Relaxed structures from a DFT study of Ge on Al's site at the Sb core of the 30° Shockley partial in AlSb (F-43m)

They can include metastable forms and reference structures, such as a clean host or a free molecule. Learned potentials proposed many of the starting structures, and made any amorphous part.

The defect in the dipole's cell (Al287GeSb288), relaxed in r2SCAN:
576
Lattice="23.3494 -21.4254 1.0394 22.1577 21.4254 -0.9375 0 0 17.4789" pbc="T T T"
Sb 13.617 10.242 -0.398
Al 16.157 11.127 -0.263
Al 31.303 11.17 -0.338
Sb 18.735 6.684 -0.213
Sb 26.32 6.677 -0.181
Al 21.265 7.566 -0.178
Al 28.834 7.569 -0.241
Sb 21.237 10.241 -0.193
Sb 28.801 10.243 -0.247
Al 23.763 11.129 -0.189
Sb 16.185 13.81 -0.234
Sb 23.768 13.805 -0.15
Al 18.724 14.696 -0.158
Al 26.289 14.7 -0.188
Al 18.807 4.01 -0.14
Al 26.394 4.003 -0.119
Sb 18.792 17.373 -0.062
Sb 26.326 17.374 -0.101
Al 24.011 0.437 0.038
Al 16.481 0.46 0.039
Al 21.331 18.28 -0.035
Sb 13.978 -0.462 0.092
Al 14.083 -3.151 0.281
Al 29.275 -3.12 0.253
Sb 31.917 -7.569 0.422
Sb 11.607 -4.072 0.429
Sb 34.467 -3.914 0.416
Al 11.656 -6.726 0.452
Al 34.448 -6.619 0.524
Sb 9.14 -7.598 0.63
Al 6.682 -3.14 0.761
Al 37.026 -3.07 0.911
Sb 6.846 -0.465 0.968
Al 4.359 0.46 1.039
Sb 44.88 -0.465 1.189
Al 42.388 0.449 1.247
Sb 4.635 3.129 1.324
Sb 37.196 -0.41 1.376
Al 7.212 3.978 1.404
Sb 7.253 6.667 1.503
Al 37.583 4.081 1.617
Sb 37.627 6.742 1.656
Al 9.801 7.532 1.701
Sb 35.076 3.258 1.81
Al 32.593 7.635 1.801
Sb 32.571 10.296 1.822
Al 12.348 11.165 1.762
Sb 10.267 -0.55 1.853
Sb 12.454 3.046 1.861
Sb 14.908 6.667 1.871
Sb 30.101 6.688 1.935
Sb 17.432 10.24 1.935
Al 27.542 11.131 1.947
Al 14.991 3.984 1.964
Al 30.166 4.01 2.003
Sb 22.534 6.675 2.015
Al 17.447 7.559 1.959
Al 25.055 7.564 2.004
Sb 25.023 10.238 1.992
Al 19.966 11.128 1.99
Sb 19.985 13.807 2.029
Sb 27.537 13.803 1.983
Al 22.515 14.701 2.044
Sb 32.746 -0.455 2.117
Sb 20.083 3.117 2.066
Sb 27.661 3.11 2.068
Al 22.606 4.001 2.08
Sb 22.574 17.378 2.14
Al 25.104 18.286 2.11
Sb 25.31 -0.459 2.217
Al 20.225 0.446 2.224
Al 27.82 0.437 2.18
Sb 17.71 -0.448 2.254
Ge 12.67 0.381 2.27
Sb 20.403 -18.296 2.398
Al 22.926 -17.391 2.363
Sb 22.999 -14.715 2.445
Al 22.997 -6.689 2.445
Sb 22.935 -4.015 2.369
Al 17.863 -3.121 2.384
Al 25.457 -3.13 2.378
Al 17.978 -13.801 2.504
Al 25.529 -13.825 2.459
Sb 17.983 -11.131 2.526
Sb 25.554 -11.147 2.485
Al 28.089 -10.268 2.534
Al 20.5 -10.248 2.481
Sb 20.477 -7.574 2.457
Sb 28.08 -7.588 2.5
Al 15.41 -6.691 2.528
Sb 15.357 -4.016 2.464
Sb 30.57 -4.016 2.479
Al 33.094 -3.08 2.532
Al 12.928 -10.24 2.649
Al 30.612 -6.695 2.582
Al 10.38 -3.099 2.618
Al 35.057 0.719 2.622
Sb 33.174 -11.192 2.691
Sb 12.895 -7.567 2.654
Sb 35.719 -7.561 2.741
Al 7.89 -6.721 2.838
Sb 7.905 -4.06 2.914
Al 38.267 -6.705 2.98
Sb 38.326 -4.024 3.072
Al 40.888 -3.147 3.17
Sb 3.121 -0.455 3.226
Al 8.218 0.438 3.195
Al 0.618 0.454 3.297
Sb 41.147 -0.477 3.411
Al 38.651 0.397 3.515
Sb 8.484 3.091 3.619
Sb 38.807 3.098 3.751
Al 36.368 7.63 3.85
Sb 11.084 6.601 3.917
Al 11.058 3.892 3.975
Al 33.874 4.186 4.003
Sb 33.833 6.826 3.992
Al 13.613 7.547 4.033
Sb 13.616 10.244 3.972
Al 31.316 11.154 4.031
Al 28.839 7.576 4.125
Sb 28.804 10.248 4.122
Al 16.155 11.133 4.108
Sb 16.178 13.819 4.139
Sb 16.273 3.118 4.19
Sb 31.432 3.109 4.175
Al 18.806 4.006 4.237
Al 26.394 4.001 4.247
Sb 18.731 6.679 4.159
Sb 26.326 6.676 4.186
Al 21.262 7.564 4.193
Sb 21.237 10.239 4.176
Al 23.763 11.13 4.181
Sb 23.772 13.807 4.219
Al 18.719 14.698 4.216
Al 26.295 14.702 4.185
Al 31.528 0.412 4.327
Sb 23.882 3.109 4.273
Sb 18.78 17.377 4.319
Sb 26.342 17.38 4.275
Al 21.318 18.282 4.337
Sb 21.529 -0.453 4.399
Sb 29.029 -0.462 4.408
Al 24.038 0.438 4.387
Al 16.433 0.458 4.423
Sb 24.178 -18.292 4.54
Al 21.659 -3.124 4.54
Al 19.149 -17.399 4.597
Al 26.72 -17.395 4.553
Sb 26.792 -14.716 4.644
Al 21.74 -13.824 4.636
Sb 24.267 -7.582 4.639
Al 19.208 -6.688 4.638
Sb 19.147 -4.015 4.564
Sb 26.739 -4.026 4.585
Al 14.078 -3.147 4.646
Al 29.263 -3.125 4.629
Sb 13.906 -0.454 4.555
Sb 19.221 -14.719 4.672
Al 29.336 -13.838 4.715
Sb 29.367 -11.152 4.733
Sb 21.759 -11.146 4.663
Al 24.284 -10.258 4.665
Al 16.721 -10.246 4.718
Sb 16.694 -7.577 4.696
Al 26.797 -6.702 4.671
Sb 14.209 -11.136 4.8
Sb 31.921 -7.565 4.791
Sb 34.484 -3.912 4.78
Al 31.908 -10.263 4.851
Al 11.627 -6.663 4.85
Al 34.454 -6.618 4.89
Sb 11.565 -3.97 4.856
Sb 9.137 -7.605 5.006
Al 6.708 -3.147 5.145
Al 35.11 0.72 5.238
Al 37.065 -3.103 5.259
Sb 6.915 -0.47 5.347
Al 4.414 0.458 5.414
Sb 44.839 -0.46 5.562
Al 42.336 0.449 5.642
Sb 37.422 -0.476 5.721
Sb 4.635 3.132 5.698
Al 7.194 4.013 5.787
Al 37.607 4.084 5.947
Sb 7.25 6.691 5.875
Sb 37.634 6.744 6.01
Sb 35.118 3.236 6.133
Al 9.804 7.536 6.07
Al 12.348 11.169 6.132
Sb 12.399 3.047 6.231
Sb 14.903 6.661 6.245
Al 32.586 7.637 6.205
Sb 32.571 10.294 6.208
Al 14.946 3.977 6.338
Al 30.155 4.012 6.34
Sb 30.094 6.688 6.304
Al 17.442 7.556 6.33
Sb 17.43 10.237 6.302
Al 27.538 11.118 6.319
Sb 20.093 3.116 6.436
Sb 27.652 3.109 6.437
Al 22.613 4.001 6.449
Sb 22.536 6.674 6.383
Al 25.057 7.56 6.371
Sb 25.019 10.233 6.361
Al 19.965 11.124 6.358
Sb 19.985 13.802 6.395
Sb 27.524 13.788 6.36
Al 22.514 14.698 6.412
Sb 32.96 -0.395 6.474
Sb 22.571 17.375 6.503
Al 25.096 18.287 6.478
Sb 17.765 -0.457 6.58
Sb 25.28 -0.464 6.598
Al 20.265 0.446 6.567
Al 27.779 0.435 6.576
Al 22.918 -17.392 6.734
Sb 22.931 -4.018 6.738
Al 17.881 -3.13 6.741
Al 25.452 -3.134 6.748
Sb 20.391 -18.296 6.771
Sb 22.996 -14.714 6.816
Al 25.527 -13.822 6.828
Al 20.501 -10.248 6.849
Sb 20.475 -7.575 6.826
Al 22.995 -6.691 6.815
Sb 15.379 -4.03 6.813
Sb 30.594 -3.993 6.844
Al 12.618 0.423 6.792
Al 17.984 -13.8 6.867
Sb 17.985 -11.131 6.893
Sb 25.555 -11.143 6.854
Al 28.092 -10.262 6.908
Sb 28.089 -7.579 6.871
Al 15.427 -6.706 6.885
Al 30.623 -6.678 6.949
Al 33.125 -3.045 6.889
Al 12.94 -10.281 6.994
Sb 12.924 -7.621 6.975
Sb 33.174 -11.19 7.06
Sb 35.714 -7.558 7.113
Al 7.878 -6.752 7.218
Al 10.38 -3.255 7.178
Sb 7.87 -4.095 7.319
Al 38.26 -6.7 7.36
Sb 38.307 -4.017 7.468
Al 40.865 -3.134 7.548
Sb 3.109 -0.454 7.566
Al 0.618 0.459 7.638
Al 7.995 0.468 7.635
Sb 41.051 -0.456 7.817
Sb 10.371 -0.663 7.874
Al 38.546 0.478 7.966
Sb 8.46 3.105 7.989
Sb 38.785 3.153 8.133
Al 36.372 7.605 8.215
Al 11.054 3.916 8.345
Al 33.871 4.058 8.348
Sb 11.07 6.618 8.297
Sb 13.615 10.246 8.341
Sb 33.858 6.728 8.35
Al 13.607 7.55 8.403
Al 31.301 11.148 8.406
Sb 16.283 3.111 8.545
Sb 31.395 3.133 8.534
Sb 18.737 6.684 8.527
Al 28.833 7.56 8.499
Sb 21.235 10.24 8.547
Sb 28.797 10.231 8.494
Al 16.156 11.128 8.476
Sb 16.183 13.811 8.504
Al 31.607 0.47 8.616
Sb 23.883 3.107 8.645
Al 18.807 4.011 8.599
Al 26.395 4 8.619
Sb 26.318 6.672 8.558
Al 21.266 7.565 8.561
Al 23.761 11.127 8.551
Sb 23.762 13.803 8.592
Al 18.721 14.696 8.58
Al 26.282 14.696 8.559
Sb 26.31 17.37 8.649
Sb 29.099 -0.453 8.744
Sb 18.785 17.373 8.675
Al 21.321 18.281 8.7
Sb 14.11 -0.495 8.84
Sb 21.516 -0.454 8.777
Al 24.021 0.435 8.768
Al 16.567 0.452 8.771
Sb 24.175 -18.289 8.908
Al 26.716 -17.39 8.926
Sb 19.147 -4.019 8.934
Al 21.658 -3.126 8.91
Al 19.146 -17.39 8.972
Sb 19.217 -14.711 9.045
Sb 26.791 -14.712 9.013
Al 21.738 -13.819 9.007
Sb 21.759 -11.142 9.033
Al 24.285 -10.255 9.035
Sb 24.27 -7.577 9.008
Al 19.206 -6.693 9.009
Al 26.8 -6.696 9.04
Sb 26.745 -4.019 8.953
Al 14.138 -3.177 9.017
Al 29.274 -3.121 8.992
Al 29.336 -13.84 9.098
Sb 29.366 -11.154 9.108
Al 16.716 -10.257 9.086
Sb 16.693 -7.586 9.066
Sb 14.205 -11.156 9.168
Al 31.906 -10.263 9.221
Sb 31.917 -7.566 9.162
Al 11.691 -6.863 9.215
Sb 11.707 -4.236 9.225
Sb 34.467 -3.912 9.155
Al 34.448 -6.617 9.263
Sb 9.141 -7.624 9.38
Al 6.66 -3.135 9.527
Al 37.026 -3.067 9.649
Sb 6.722 -0.453 9.77
Al 4.266 0.476 9.812
Sb 44.864 -0.463 9.908
Al 42.375 0.452 9.976
Sb 37.198 -0.407 10.112
Sb 4.613 3.137 10.076
Al 7.192 3.984 10.182
Sb 7.247 6.671 10.258
Al 37.582 4.083 10.355
Sb 37.624 6.745 10.394
Al 9.795 7.541 10.45
Sb 35.076 3.257 10.549
Al 32.591 7.62 10.541
Al 12.347 11.169 10.502
Sb 12.447 3.062 10.574
Sb 14.917 6.678 10.609
Sb 32.574 10.277 10.563
Al 14.972 3.999 10.694
Al 30.164 4.003 10.744
Sb 30.099 6.678 10.676
Al 17.452 7.568 10.698
Al 25.056 7.562 10.743
Sb 17.433 10.246 10.674
Sb 25.021 10.234 10.732
Al 19.966 11.129 10.729
Al 27.539 11.122 10.687
Sb 27.532 13.791 10.725
Sb 20.091 3.117 10.803
Sb 27.658 3.106 10.809
Al 22.61 4.003 10.817
Sb 22.536 6.676 10.753
Sb 19.978 13.807 10.768
Al 22.506 14.698 10.785
Sb 10.445 -0.686 10.855
Sb 32.744 -0.455 10.858
Al 27.815 0.433 10.921
Sb 22.552 17.374 10.879
Al 25.074 18.283 10.854
Sb 17.786 -0.456 10.983
Sb 25.304 -0.46 10.959
Al 12.842 0.432 10.992
Al 20.275 0.448 10.958
Sb 20.396 -18.294 11.137
Al 22.918 -17.387 11.102
Sb 22.932 -4.014 11.11
Al 17.894 -3.129 11.119
Al 25.455 -3.131 11.118
Sb 22.995 -14.711 11.185
Al 17.977 -13.801 11.244
Al 25.525 -13.822 11.199
Sb 25.552 -11.144 11.225
Al 20.498 -10.247 11.221
Sb 20.474 -7.573 11.199
Sb 28.078 -7.587 11.243
Al 22.995 -6.689 11.185
Sb 15.401 -4.043 11.201
Sb 30.568 -4.016 11.219
Sb 17.98 -11.129 11.268
Al 28.087 -10.267 11.282
Al 15.437 -6.716 11.263
Al 30.611 -6.695 11.323
Al 33.094 -3.08 11.272
Sb 33.17 -11.185 11.433
Al 12.953 -10.322 11.385
Sb 12.953 -7.675 11.392
Al 10.43 -3.314 11.378
Al 35.057 0.719 11.362
Sb 35.718 -7.558 11.48
Al 7.885 -6.739 11.584
Al 38.266 -6.703 11.719
Sb 7.894 -4.079 11.665
Sb 38.324 -4.022 11.811
Al 40.885 -3.144 11.909
Al 8.173 0.382 11.924
Sb 3.024 -0.46 11.968
Al 0.548 0.463 12.037
Sb 41.146 -0.474 12.149
Al 38.649 0.4 12.256
Sb 8.516 3.041 12.347
Sb 38.803 3.102 12.493
Al 36.372 7.617 12.602
Al 11.087 3.899 12.699
Al 33.874 4.183 12.745
Sb 11.082 6.606 12.658
Sb 33.834 6.821 12.735
Sb 13.616 10.247 12.711
Al 13.612 7.551 12.768
Al 16.155 11.136 12.847
Al 31.314 11.142 12.769
Sb 16.281 3.115 12.912
Sb 31.432 3.107 12.916
Sb 18.737 6.683 12.896
Sb 26.324 6.673 12.926
Al 21.265 7.565 12.931
Al 28.838 7.57 12.865
Sb 21.237 10.24 12.915
Sb 28.802 10.24 12.861
Al 23.762 11.128 12.92
Sb 16.176 13.82 12.879
Al 26.287 14.699 12.923
Sb 23.881 3.109 13.013
Al 18.805 4.009 12.968
Al 26.392 3.999 12.987
Sb 23.767 13.804 12.958
Al 18.716 14.699 12.957
Sb 26.329 17.373 13.005
Sb 29.025 -0.462 13.15
Al 16.505 0.45 13.137
Al 24.038 0.437 13.137
Al 31.526 0.411 13.068
Sb 18.773 17.377 13.06
Al 21.309 18.282 13.08
Sb 14.031 -0.473 13.227
Sb 21.53 -0.451 13.159
Sb 24.161 -18.288 13.282
Al 19.145 -17.396 13.338
Al 26.704 -17.386 13.303
Sb 19.151 -4.013 13.316
Sb 26.735 -4.024 13.327
Al 21.662 -3.123 13.286
Sb 19.217 -14.717 13.414
Sb 26.786 -14.71 13.387
Al 21.737 -13.821 13.377
Sb 21.755 -11.143 13.405
Al 24.281 -10.257 13.406
Sb 24.264 -7.58 13.381
Al 19.21 -6.687 13.385
Al 26.794 -6.7 13.412
Al 14.117 -3.151 13.367
Al 29.261 -3.126 13.369
Al 29.335 -13.846 13.473
Sb 29.367 -11.158 13.48
Al 16.721 -10.246 13.466
Sb 16.697 -7.574 13.452
Sb 31.921 -7.567 13.533
Sb 34.484 -3.912 13.521
Sb 14.216 -11.153 13.565
Al 31.907 -10.265 13.597
Al 11.676 -6.785 13.565
Al 34.453 -6.619 13.632
Sb 11.663 -4.138 13.567
Sb 9.148 -7.622 13.742
Al 6.682 -3.125 13.88
Al 37.065 -3.103 14.001
Al 35.114 0.719 13.978
Sb 6.788 -0.45 14.07
Al 4.317 0.466 14.135
Sb 44.82 -0.46 14.319
Al 42.321 0.449 14.391
Sb 4.629 3.128 14.433
Sb 37.426 -0.476 14.464
Al 7.219 3.945 14.531
Sb 7.258 6.643 14.616
Al 37.607 4.085 14.696
Sb 37.633 6.745 14.766
Al 9.804 7.519 14.815
Sb 10.279 -0.623 14.896
Sb 12.446 3.052 14.941
Sb 35.118 3.235 14.875
Al 32.586 7.638 14.946
Al 12.346 11.164 14.872
Sb 14.916 6.676 14.976
Sb 30.095 6.688 15.046
Sb 17.435 10.244 15.04
Sb 32.572 10.295 14.951
Al 14.963 3.996 15.06
Al 30.155 4.012 15.081
Sb 22.537 6.676 15.123
Al 17.451 7.566 15.065
Al 25.058 7.562 15.11
Sb 25.022 10.236 15.101
Al 19.969 11.128 15.098
Al 27.541 11.126 15.056
Sb 19.986 13.805 15.135
Sb 27.535 13.797 15.091
Sb 32.962 -0.395 15.213
Sb 20.09 3.118 15.173
Sb 27.651 3.11 15.179
Al 22.61 4.002 15.188
Al 22.514 14.699 15.151
Sb 22.57 17.375 15.242
Al 25.096 18.284 15.211
Sb 25.276 -0.462 15.348
Sb 17.749 -0.449 15.349
Al 12.637 0.396 15.346
Al 20.253 0.448 15.328
Al 27.776 0.436 15.32
Sb 20.385 -18.296 15.513
Al 22.91 -17.39 15.478
Sb 22.929 -4.016 15.486
Al 17.876 -3.121 15.491
Al 25.45 -3.132 15.492
Sb 22.993 -14.713 15.557
Al 17.983 -13.798 15.613
Al 25.523 -13.82 15.572
Sb 17.982 -11.128 15.643
Sb 25.554 -11.141 15.595
Al 28.091 -10.26 15.649
Al 20.499 -10.245 15.594
Sb 20.472 -7.572 15.575
Sb 28.088 -7.578 15.611
Al 15.421 -6.688 15.637
Al 22.993 -6.689 15.559
Sb 15.371 -4.009 15.571
Sb 30.594 -3.993 15.584
Al 33.125 -3.045 15.63
Al 30.623 -6.678 15.69
Al 10.39 -3.132 15.713
Sb 33.173 -11.202 15.804
Al 12.942 -10.28 15.757
Sb 12.928 -7.623 15.752
Sb 35.713 -7.562 15.854
Al 7.887 -6.725 15.942
Sb 7.904 -4.068 16.023
Al 38.259 -6.702 16.101
Sb 38.306 -4.019 16.21
Al 40.865 -3.136 16.293
Sb 3.099 -0.459 16.32
Al 8.243 0.353 16.284
Al 0.612 0.458 16.394
Sb 41.053 -0.458 16.57
Al 38.548 0.474 16.712
Sb 8.502 3.026 16.728
Sb 38.787 3.148 16.877
Al 11.065 3.875 17.047
Sb 11.085 6.59 17.04
Al 36.368 7.62 16.969
Al 33.872 4.062 17.089
Sb 33.858 6.733 17.093
Al 13.612 7.545 17.136
Sb 16.279 3.121 17.277
Sb 31.396 3.136 17.274
Al 31.61 0.472 17.356
Sb 23.88 3.11 17.386
Sb 21.501 -0.451 17.535
Sb 29.102 -0.452 17.483
Sb 24.177 -18.29 17.646
Al 19.147 -17.392 17.716
Al 26.72 -17.392 17.661
Al 21.738 -13.82 17.749
Sb 24.271 -7.578 17.748
Sb 19.136 -4.011 17.686
Sb 26.747 -4.017 17.693
Al 21.65 -3.124 17.657
Sb 19.218 -14.713 17.786
Sb 26.793 -14.715 17.752
Al 29.341 -13.85 17.824
Sb 29.369 -11.161 17.841
Sb 21.761 -11.143 17.774
Al 24.285 -10.255 17.776
Al 16.712 -10.245 17.833
Sb 16.683 -7.572 17.819
Al 19.199 -6.686 17.757
Al 26.801 -6.695 17.779
Sb 14.198 -11.137 17.936
Al 31.907 -10.267 17.96
